| Compound | System | Functional | Remark | Result |
|---|---|---|---|---|
| oxidative addition Ru(CH2CHCH2)2(g) + CH3CH2I(g) → Ru(CH2CHCH2)2(C2H5)I(g) | - | ωB97X-D3(BJ) | the path may end in a higher isomer of the product | C-I distance (broken bond, in the product) 4.36 Å; C-I Mayer bond order (broken bond, in the product) 0.03; Ru-C distance (new bond in the product) 2.06 Å; Ru-C Mayer bond order (new bond in the product) 0.94; Ru-I distance (new bond in the product) 2.72 Å; Ru-I Mayer bond order (new bond in the product) 0.83 |
| transition state of the gas-phase oxidative addition CuCp + CH3CH2I → Cu(C2H5)CpI | singlet path | ωB97X-D3(BJ) | - | C-I distance (breaking bond) 2.45 Å; C-I Mayer bond order (breaking bond) 0.62; Cu-C distance (forming bond) 2.16 Å; Cu-C Mayer bond order (forming bond) 0.43; Cu-I distance (forming bond) 2.42 Å; Cu-I Mayer bond order (forming bond) 0.69 |